{"compound": "Co3AlNi4", "space_group": "P2/m, no. 10", "method": "EAM (force field)", "remark": "without LO-TO splitting", "highest optical phonon frequency at Γ [cm-1]": 349}
{"compound": "Sc3N", "space_group": "R-3c, no. 167", "system": "-1.5% (10-10) biaxial strain, out-of-plane dimension fixed", "method": "DFT-PBEsol", "electronic density of states near the Fermi level (within about 0.2 eV) [states/eV per atom]": 1.270, "strain energy [meV per atom]": 5.999, "⟨σ∥⟩ (tension positive) [GPa]": -3.631}
{"compound": "Ga4STe5", "space_group": "C2/m", "method": "DFT-PBEsol", "avg. NN distance at the Ga site (6 neighbors) [Å]": 2.771}
{"compound": "HfFe5", "space_group": "F-43m, no. 216", "system": "+2% (001) biaxial strain, out-of-plane dimension fixed", "method": "DFT-PBEsol", "strain energy [meV per atom]": 10.93, "⟨σ∥⟩ (tension positive) [GPa]": 7.392}
{"compound": "CrP2Se6", "space_group": "R3, no. 146", "method": "GAM", "net magnetic moment μ [μB/atom]": 0.22}
{"compound": "CsKLaBiS4", "space_group": "P2/m, no. 10", "system": "at the lattice parameters of CsKLaBiSe4", "method": "DFT-r2SCAN", "remark": "doubtful", "mh* (harmonic average over directions) [m₀]": 0.937}
{"compound": "KAgO2", "space_group": "Cmcm, no. 63", "method": "GW (G0W0 from HSE06)", "calculated band gap [eV]": 3.73}
{"compound": "AmOBr", "system": "free-standing 2D crystal, in-plane strain: +2.25%, biaxial", "method": "DFT-HSE06", "remark": "doubtful", "calculated band gap [eV]": 2.28}